DFT results

Within GGA-PBEsol, neutral V_Zn (site 3 of 6) in MgZn6O7 (space group R3m, rhombohedral) (42-atom cell) (remark: doubtful: the moment doesn't fit the electron count, so bands are partly filled on this k-mesh) is found to have a net spin moment of the cell of 1.756 μB and a largest spin moment on one atom of 0.340 μB.
Within r2SCAN meta-GGA, Li_Si in Ir2Si (space group Pnma, orthorhombic) (1 in 8) is found to have a density of states within about 0.4 eV of the Fermi level of 0.442 states/eV per atom.
The (100) surface of AgIBr2 (space group C2/m, monoclinic) (11.0 Å film) was studied in r2SCAN meta-GGA, where its ionization potential equals 5.89 eV.
Y2PTe (space group P63/mmc, hexagonal) was studied in r2SCAN meta-GGA, where its lattice constant a equals 4.115 Å, its lattice constant c equals 14.19 Å, its density equals 5.371 g/cm³, its mean distance to the nearest neighbour equals 2.888 Å and its shortest distance between two atoms equals 2.803 Å.
Ge_Ga (4-fold site) in MgZnGa4O8 (space group R3m, rhombohedral) (1 in 16) was studied in HSE06 hybrid DFT, where its calculated widest gap near the Fermi level equals 3.362 eV and its calculated gap between filled and empty levels equals 0.000 eV. When undoped Zn0.5Mg0.5Ga2O4 (alloy, spinel, Fd-3m) is measured, the band gap is 4.75 eV (single crystal).
Within r2SCAN meta-GGA, Ca4Ag2ZnGa (space group R-3m, rhombohedral) is found to have a formation energy of -0.32 eV per atom.
Within r2SCAN meta-GGA, a substitutional vanadium impurity at the tin site in dolomite-type BaB2SnO6 (1 in 4) is found to have a lattice constant a of 5.042 Å, a lattice constant c of 17.29 Å, a mean distance from the doped site to its 6 nearest neighbours of 1.942 Å and a change in volume per atom of -1.889 %.
Within optPBE-vdW, neutral V_Pd (4-fold site) in YPd3Al2 (space group P63/mmc, hexagonal) (36-atom cell) is found to have a density of states within about 0.4 eV of the Fermi level of 0.480 states/eV per atom.
A neutral Ga-on-As antisite in NaGaAs (space group C2/m) (36-atom cell) was studied in GGA-PBEsol (remark: doubtful), where its net spin moment of the cell equals 0.488 μB and its largest spin moment on one atom equals 0.057 μB.
Sc2SiSe (space group Cmcm, orthorhombic) was studied in HSE06 hybrid DFT, where its density of states within about 0.2 eV of the Fermi level equals 0.358 states/eV per atom.
Within r2SCAN meta-GGA, Sr4PSbCl2 (space group P2/m, monoclinic) is found to have a shear modulus (Hill average) of 17.08 GPa, a Young's modulus (Hill average) of 42.83 GPa, a Poisson's ratio (Hill average) of 0.254, a longitudinal speed of sound in a polycrystal of 3.761 km/s, a transverse speed of sound in a polycrystal of 2.161 km/s and an elastic Debye temperature of 223.7 K.
The (11-20) surface of BaSrCu2Si2 (space group P-3m1, trigonal) (8.2 Å film) was studied in HSE06 hybrid DFT, where its density of states within about 0.2 eV of the Fermi level equals 0.574 states/eV per atom.